crystal & symmetry & system & method & remark & result & observed \\
\hline
NbCo2 & #194 & under uniaxial strain of -1.5% in the [0001] direction & WC & - & average DOS within approximately ±0.4 eV of the Fermi level 1.437 states/eV per atom; spin polarisation in the vicinity of the Fermi level -6.06 %; largest local spin magnetic moment μ_spin 0.642 μ_B & - \\
NaScO2 & #166 & using the NaYbO2 cell parameters & DSH & - & calculated lowest direct bandgap 7.014 eV & - \\
Cu3Ga2 & #164 & - & DFT-r2SCAN & - & mass per unit volume 7.840 g/cc; average nearest-neighbor distance ⟨dNN⟩ 2.454 Å; lattice parameter along the a axis 4.052 Å; unit-cell parameter c 4.918 Å; mean first-shell distance at the Cu site 2.569 Å & - \\
Fr2AsOF5 & #107 & - & DFT-PBEsol & doubtful: the cell isn't fully relaxed & harmonic average of the effective mass of holes over crystal directions 2.500 m0; shear modulus (VRH average) 5.76 GPa; Young's modulus (Voigt–Reuss–Hill average) 15.58 GPa; c11 25.10 GPa; c12 13.48 GPa & - \\
Na2GeN2 & C2/m & - & DFT-PBEsol & - & electron band mass 0.28 m0 & - \\
Hf4ZrC4 & #87 & - & PET-MAD-S 1.6 (machine-learned potential) & - & bulk elastic modulus 175 GPa & - \\
SrMnSb & P4/nmm & at 4.5 GPa & DFT-HSE06 & - & isotropic aggregate VS 2.508 km s⁻¹; Debye temperature from elastic constants 281.4 K & - \\
8H-ZnS & P63mc & - & N12 & - & calculated electronic band gap 2.45 eV & band gap 3.83 eV (8H) \\
ordered Cd0.25Hg0.75S & #160 & - & DFT-r2SCAN & - & volume 26.0 Å³ per atom & - \\
Sc4RuNi2Zn & #166 & - & WC & - & average DOS within approximately ±0.2 eV of the Fermi level 0.609 states/eV per atom & - \\
Pd2Pt7AuAg & Cm & +1% biaxial strain in the (010) plane, other dimensions held & EAM (force field) & - & strain energy 4.846 meV/atom; mean biaxial stress (tension positive) 4.956 GPa & - \\
LaWO4 & I41/a & - & PET-MAD-S 1.6 (machine-learned potential) & - & volume 14.3 Å³ per atom & - \\
Cu3Se2 & R32 & - & HSEsol & - & bulk elastic modulus 80 GPa & - \\
Co4Ga3Sn & #123 & under uniaxial strain of -0.75% in the [100] direction & PET-OMAD-S (machine-learned potential) & - & volume 12.3 Å³ per atom & - \\
ZrRu8 & I4/mmm & - & PET-OMat-S (machine-learned potential) & - & lowest Γ-point phonon frequency excluding acoustic modes (imaginary reported as negative) 98.90 1/cm & - \\
La3Pd2O7 & #139 & - & DFT-PBEsol & - & formation energy -2.19 eV/atom & - \\